formula	space group	system	theory	remark	result	measured
HfTa<sub>2</sub>C<sub>3</sub>	I4/mmm	-	DFT-r2SCAN	-	density of states N(E) averaged over approximately E<sub>F</sub> ± 0.4 eV 0.277 states/eV per atom	-
hawleyite (CdS)	-	neutral sulfur vacancy defect, cadmium-rich, 32 atoms/cell	DFT-PBE	-	E<sub>f</sub> 1.4 eV	-
w-BN	-	(11-20)-oriented surface, 3.8-Å-thick slab	HSE06@PBE	-	theoretical band-gap energy 3.6 eV	bulk BN (hexagonal (α-BN), P63/mmc): band gap 6.0 eV (approximate)
HfZrSi<sub>2</sub>O<sub>8</sub>	I-4m2	aluminum atom occupying a silicon lattice site (site 2 of 2), substituted fraction x = 1/6	PBEsol+U	doubtful	net spin magnetisation per cell 0.480 μ_B; maximum spin magnetic moment on a single atom 0.058 μ_B	-
NiAl5	C2/m	(100) surface, 13.3 Å film	DFT-PBE	-	theoretical band-gap energy 0.0 eV	-
RbW2O6	Fm-3m	neutral W vacancy, 36-atom cell, from the pure elements	PET-MAD-S 1.6 (machine-learned potential)	-	E<sub>f</sub> 12.9 eV	-
ZrO2	P42/nmc	Ta substituting for Zr, 12.5% Ta	vdW-DF2	-	theoretical maximum bandgap in the neighbourhood of the Fermi energy 3.864 eV; theoretical E<sub>LUMO</sub> − E<sub>HOMO</sub> 0.000 eV	undoped ZrO2 (tetragonal, P42/nmc): band gap 5.8 eV
Sc<sub>2</sub>GaN<sub>3</sub>	Immm	(010)-oriented surface, 8.9-Å-thick slab	DFT-PBE	doubtful: it includes the strain energy of another functional's geometry	surface energy σ 0.9 J/m2	-
MgSiO<sub>3</sub> ilmenite	-	(0001)-oriented surface, 4.6-Å-thick slab	revTPSS	doubtful: it includes the strain energy of another functional's geometry	surface energy σ 1.2 J/m2	-
Sc<sub>2</sub>O<sub>3</sub>	C2/m	fluorine atom occupying an oxygen lattice site (4-fold site), substituted fraction x = 1/18	DFT-PBEsol	doubtful	net spin magnetisation per cell 0.185 μ_B; maximum spin magnetic moment on a single atom 0.016 μ_B	-
TiNbO4	Cmmm	-	DFT-PBE	doubtful: it includes the strain energy of another functional's geometry	ΔE<sub>f</sub> -2.8 eV/atom	-
OsSb2	-	(100) film, about 9 Å thick	DFT-PBEsol	-	work function Φ 4.6 eV	-